Computed values

| formula | symmetry | system | theory | remark | result | observed |
|---|---|---|---|---|---|---|
| (0 1 0) Bi3SbSeTe5 surface | Cm, #8 | slab thickness = 6.5 Å | PBE+D3 | doubtful: it includes the strain energy of another functional's geometry | surface energy γ 0.50 J m⁻² | - |
| willemite-II Si3N4 | I-43d, #220 | H_i× defect, supercell size: 28 atoms, reference: pure elements | r²SCAN | - | E_form 3.78 eV | - |
| NbMoS4 | Cm | - | optB88-vdW | - | formation energy from the elements -1.21 eV per atom | - |
| SnPtS2Se2 | Pm, #6 | - | PBE+D3(BJ) | - | computed energy band gap 0.26 eV | - |
| Mg4SnSi3N8 | P3m1, #156 | - | GGA-PBEsol | doubtful | average electronic part of the relative permittivity 5.341; orientationally averaged refractive index in the long-wavelength limit 2.311 | - |
| (1 1 0) NbP surface | I41md, #109 | slab thickness = 3.5 Å | GGA-PBEsol | - | workfunction 4.35 eV | - |
| Hf3TiC4 | C2/m, #12 | V_Hf× defect (site 2 of 2), supercell size: 32 atoms, reference: pure elements | PET-OMat-S (machine-learned potential) | - | E_form 8.78 eV | - |
| CuI | P4/nmm, #129 | 2D sheet, 5-layer slab | r2SCAN+D3(BJ) | - | orientationally averaged effective hole mass (harmonic average) 0.534 mₑ | - |
| NbMo3S8 | Pmm2, #25 | Nb_Mo× defect (site 2 of 3), supercell size: 24 atoms, reference: pure elements | GGA-PBE | doubtful: it includes the strain energy of another functional's geometry | E_form -0.49 eV | - |
| (1 1 0) SrCaOsH6 surface | F-43m, #216 | slab thickness = 7.8 Å | GGA-PBEsol | - | ionization energy 4.05 eV | - |
| MgZnCl4 | P2/m | neutral Cl vacancy (next to 1 Mg and 2 Zn), 24-atom cell, from the pure elements | PET-OMat-S+D3(BJ) (machine-learned potential) | - | E_form 4.18 eV | - |
| wurtzite InN | P63mc, #186 | - | HSE | - | computed energy band gap 0.71 eV | band gap = 0.7 eV (wurtzite, 298 K, approximate) |